DFT results

formula & symmetry & case & method & remark & energy relative to the P42/mnm phase [meV per atom] \\
\hline
hcp Ta & - & - & revPBE & doubtful: it includes the strain energy of another functional's geometry & 279.1 \\
NiBr$_{2}$ & P$\bar{3}$m1, no. 164 & initial structure: 1T (octahedral) & DFT-LDA & doubtful: it includes the strain energy of another functional's geometry & -1.99 \\
CrBr$_{2}$ & C2/m, no. 12 & - & LDA (VWN) & not the ground state; doubtful: it includes the strain energy of another functional's geometry & 26.23 \\
wurtzite ZnO & - & - & PBE+D3 & doubtful: it includes the strain energy of another functional's geometry & -30.14 \\
VS2 & Pnnm & - & MACE-MPA-0 (machine-learned potential) & - & -17.85 \\
BeO & F$\bar{4}$3m, no. 216 & - & MACE-MPA-0 (machine-learned potential) & - & -6.81 \\